{"formula": "Cu2InGaSe2Te2(100) slab", "sg": "No. 5", "case": "5.9 Å film", "xc": "PBEsol+D3", "remark": "doubtful: it includes the strain energy of another functional's geometry", "specific surface energy [J/m²]": 0.72}
{"formula": "Pd3Sn(100) slab", "sg": "No. 139", "case": "4.1 Å film", "xc": "GGA-PBEsol", "specific surface energy [J/m²]": 1.57}